Calculations on interstitial F in RuO3 (P6322) with DFT (r2SCAN) (remark: with one O atom pushed out of its site) yield a change in cell volume induced by one extra fluorine atom of 10.9 Å³. Calculations on interstitial F (F_i) in bixbyite In2O3 with DFT (r2SCAN) yield a change in cell volume induced by one extra fluorine atom of 5.9 Å³ and a change in total cell magnetisation on addition of one fluorine atom of 1 μB.